Simulation summary

According to r²SCAN, CuF3 (Pm-3m) has a formation energy per atom of -1.6 eV/atom.

At the PBEsol+DMFT at 600 K, paramagnetic level, Cu2SrO3 (Cmmm) (double counting: following, kelvin: 600) shows a largest long-time local moment (z component, paramagnetic DMFT) of 0.8 μ_B and a maximum instantaneous local moment along a single axis (DMFT) of 0.92 μ_B.

At the r2SCAN+rVV10 level, P5Te (C2/m) shows a formation energy per atom of 0.1 eV/atom.

At the r2SCAN+rVV10 level, AlNaTe2 (I4/mcm) shows a V/N of 29 Å³ per atom.

At the r²SCAN level, OsLiB (Fdd2) shows a computed E_g of 0.0 eV.

At the r²SCAN level, CaPtC4N4 (P4/mmm) shows a computed E_g of 1.3 eV.

At the r²SCAN level, rubidium metaborate (RbBO2) (R-3c) shows a density of 3.30 g/cm3, a formation energy ΔE_cp relative to the most competing phases of -51 meV atom⁻¹ and a cohesive energy per atom of 5.60 eV/atom.

According to r2SCAN+U, TiAgF6 (P-1) has a formation energy per atom of -2.7 eV/atom.

At the r2SCAN+U level, MgNiO2HF (Pmmn) shows a V/N of 9 Å³ per atom.

At the r2SCAN+rVV10 level, RhCsO2 (C2/m) shows a modulus of elasticity in shear of 14.3 GPa and an elastic modulus of 38.3 GPa.

According to r²SCAN, ZrHf2O6 (Pmn2_1) has a formation energy per atom of -3.7 eV/atom.

According to r2SCAN+rVV10, NaAgI2 (P3m1) has a net spin moment of 0.0 Bohr magnetons per atom.

At the r²SCAN level, CeLi2As2 (P-3m1) shows a modulus of elasticity in shear of 32.8 GPa and an elastic modulus of 81 GPa.

According to r²SCAN, Fe2Cu3O8 (R3m) has a largest local moment of 3.52 μ_B, a saturation magnetic polarisation J_s of 0.26 T, a modulus of the electron spin polarization P(E_F) of 100 % and an energy by which FM order is favored over the best competing order of -107 meV per magnetic atom.

According to r2SCAN+rVV10, VReO6 (P21) has a modulus of elasticity in shear of 55 GPa and an elastic modulus of 121 GPa.

According to r²SCAN, Fe3CoCaNa3O8 (P1) has a largest local moment of 3.52 μ_B, a saturation magnetic polarisation J_s of 0.11 T and an energy by which FM order is favored over the best competing order of -256 meV per magnetic atom.